{"formula": "YSc5InN7", "sg": "R3m", "case": "Mn substituting for Sc (site 2 of 5), 1 in 15", "xc": "r2SCAN+rVV10", "remark": "doubtful: it includes the strain energy of another functional's geometry", "substitution energy [eV]": 3.97}
{"formula": "(10-10)-oriented intermetallic Zr3IrRh2Zn3 surface", "sg": "P-62m", "case": "12.6 Å thin film", "xc": "r²SCAN", "γ_surf [J m⁻²]": 1.93}
{"formula": "TiSSe", "case": "2D form", "xc": "BLYP", "calculated energy gap [eV]": 0.00}
{"formula": "Hg2Zn3Se3Te2", "sg": "Cm", "case": "(010) surface, 4.2 Å film", "xc": "N12-SX", "calculated smallest direct gap [eV]": 2.582}
{"formula": "Mn8Ge (manganese germanide)", "sg": "I4/mmm", "xc": "r2SCAN+rVV10", "calculated energy gap [eV]": 0.00}
{"formula": "RhIr3", "sg": "Fmmm", "xc": "DFT-LDA", "DOS within ~0.4 eV of E_F [states/eV per atom]": 1.045}
{"formula": "SrAu6Ge (strontium gold germanide)", "sg": "R-3m", "case": "(11-20) face, 10.3 Å thin film", "xc": "PET-OMat-S (machine-learned potential)", "γ_surf [J m⁻²]": 0.64}
{"formula": "intermetallic TiAuZn2", "case": "thin (110)-oriented layer, thickness ~9 Å, Cd replacing the outermost Zn atoms", "xc": "GGA-PBEsol", "DOS within ~0.2 eV of E_F [states/eV per atom]": 0.585}
{"formula": "intermetallic Tm2Pd2In", "sg": "P4/mbm", "xc": "MS-B86bl", "DOS within ~0.2 eV of E_F [states/eV per atom]": 2.135, "spin polarization P close to the Fermi level [%]": -75.68, "maximum local spin moment [Bohr magnetons]": 1.531}
{"formula": "MnBiO4 (manganese bismuth oxide)", "sg": "I4_1/amd", "xc": "r²SCAN", "cell length a [Å]": 7.243, "unit-cell parameter c [Å]": 6.387, "ρ [g/cm³]": 6.501, "average nearest-neighbor distance [Å]": 1.810, "closest atom–atom distance [Å]": 1.695}
{"formula": "ZrTiMo2C4 (zirconium titanium molybdenum carbide)", "sg": "C2/m", "case": "(010) face, 6.2 Å thin film", "xc": "GGA-PBEsol", "γ_surf [J m⁻²]": 3.11}
{"formula": "(001)-oriented RhAsP surface", "sg": "P2_1", "case": "13.7 Å thin film", "xc": "HSE12", "remark": "doubtful: it includes the strain energy of another functional's geometry", "γ_surf [J m⁻²]": 1.32}
{"formula": "SrAs (strontium arsenide)", "sg": "Immm", "case": "V_As[0] defect, 32-atom host supercell", "xc": "vdW-DF-C09", "calculated gap between the highest occupied and lowest unoccupied levels [eV]": 0.000}
{"formula": "LaRhSi", "sg": "P213", "case": "(001) surface, 9.5 Å film", "xc": "PBEsol+DMFT", "max. long-lived d moment (PM state) [Bohr magnetons]": 0.047, "maximum short-time (τ = 0) d-shell moment [Bohr magnetons]": 1.177, "quasiparticle mass renormalization": 1.030}
{"formula": "intermetallic Li2NiIn", "sg": "F-43m", "xc": "DFT-LDA", "DOS within ~0.4 eV of E_F [states/eV per atom]": 0.433}
{"formula": "NaFeP (sodium iron phosphide)", "sg": "P4/nmm", "xc": "r²SCAN", "cell length a [Å]": 3.766, "unit-cell parameter c [Å]": 6.670, "ρ [g/cm³]": 3.856, "average nearest-neighbor distance [Å]": 2.440, "closest atom–atom distance [Å]": 2.200}
{"formula": "AlGaRhRuTa2", "sg": "Amm2", "xc": "SevenNet-l3i5 (machine-learned potential)", "formation energy referenced to the P-6m2 phases of Ta2Rh2GaAl and Ta2Ru2GaAl [meV/atom]": -20.12}
{"formula": "AuAlS2", "sg": "C2/c", "xc": "PET-MAD-S 1.6 (machine-learned potential)", "volume per atom [Å^3/atom]": 19.0}
{"formula": "(110)-oriented intermetallic Y3Ru2Zn surface", "sg": "P4/mmm", "case": "4.8 Å thin film", "xc": "HSEsol", "work function [eV]": 3.19}
{"formula": "intermetallic CoNi3Cu2Al6", "sg": "Amm2", "case": "Pb_Al defect (next to 6 Al, 2 Cu and 6 Ni), 1 out of 12", "xc": "HSE", "DOS within ~0.4 eV of E_F [states/eV per atom]": 0.241}
{"formula": "K2NiF4-type Ca2SiO4", "case": "Ni_Ca defect, 25% Ni substitution", "xc": "revPBE0", "calculated max. energy gap near E_F [eV]": 4.863, "calculated gap between the highest occupied and lowest unoccupied levels [eV]": 4.863, "net spin magnetic moment per cell [Bohr magnetons]": 2, "maximum local spin moment [Bohr magnetons]": 1.691}
{"formula": "Pb7HgTe8 (lead mercury telluride)", "sg": "Pmmm", "case": "V_Pb[0] defect (site 4 of 4), 32-atom host supercell", "xc": "DFT-LDA", "calculated gap between the highest occupied and lowest unoccupied levels [eV]": 0.000}
{"formula": "YGe3 (yttrium germanide)", "sg": "Cmcm", "case": "(110) face, 11.8 Å thin film", "xc": "r²SCAN", "average nearest-neighbor distance [Å]": 2.584, "film thickness (nucleus to nucleus) [Å]": 10.75, "closest atom–atom distance [Å]": 2.441}
{"formula": "intermetallic TiWMoAl9", "sg": "Fmm2", "case": "Zn_Al defect (next to 8 Al, 1 Mo, 1 Ti and 2 W), 1 out of 27", "xc": "PET-MAD-S 1.6 (machine-learned potential)", "substitution energy [eV]": 0.19}
{"formula": "intermetallic MgYPt6", "sg": "P4/mmm", "case": "Pt_Mg[0] defect, 32-atom host supercell", "xc": "r²SCAN", "average outward relaxation of the first-neighbor shell around the defect [Å]": -0.004, "maximum atomic displacement in the host lattice [Å]": 0.028}
{"formula": "Nb2IrS6 (niobium iridium sulfide)", "sg": "C2/m", "xc": "r2SCAN+D3(BJ)", "cell length a [Å]": 12.17, "b lattice parameter [Å]": 3.407, "unit-cell parameter c [Å]": 9.613, "ρ [g/cm³]": 5.439, "average nearest-neighbor distance [Å]": 2.408, "β angle of the conventional unit cell [°]": 119.1}
{"formula": "TiTa2NiSi4", "sg": "Pmm2", "xc": "PBEsol+DMFT", "max. long-lived d moment (PM state) [Bohr magnetons]": 0.173, "maximum short-time (τ = 0) d-shell moment [Bohr magnetons]": 1.611}
{"formula": "La2Ni4GaSi3 (lanthanum nickel gallium silicide)", "sg": "P-4m2", "xc": "GGA-PBEsol", "DOS within ~0.4 eV of E_F [states/eV per atom]": 0.703}
{"formula": "ordered K1.5Na1.5Bi", "sg": "P3m1", "xc": "HSE", "calculated energy gap [eV]": 0.34}
{"formula": "PdTa2Te6 (palladium tantalum telluride)", "sg": "C2/m", "xc": "r²SCAN", "remark": "doubtful: it includes the strain energy of another functional's geometry", "formation energy from the elements [eV per atom]": -0.39}
{"formula": "Ag5PO4Te", "sg": "P4/nmm", "case": "Sb_P defect, 1 out of 4", "xc": "r2SCAN+SOC", "calculated max. energy gap near E_F [eV]": 0.460, "calculated gap between the highest occupied and lowest unoccupied levels [eV]": 0.460}
{"formula": "intermetallic In12SnBi3", "sg": "P4/mmm", "case": "V_In[0] defect (site 5 of 5), 32-atom host supercell", "xc": "DFT-LDA", "remark": "doubtful", "DOS within ~0.4 eV of E_F [states/eV per atom]": 0.435}